crystal, case, functional, remark, nuclear quadrupole coupling constant C_Q of ¹⁷O [MHz]
InGaZnO₄ with an amorphous structure, "O atom (bonded to 2 In, 1 Ga and 1 Zn; 3.93 Å from the defect) at interstitial H (charge -1; as a hydroxyl; nearest metals Ga at 2.4 Å, Ga at 2.5 Å, Zn at 2.8 Å, Ga at 2.9 Å and Ga at 3.1 Å)", LAK on r²SCAN geometries, "such values missed their lab check; a learned potential made the glass; metals trap two of the electrons, and in HSE06 such forms are almost never as stable as charge +1", -1.84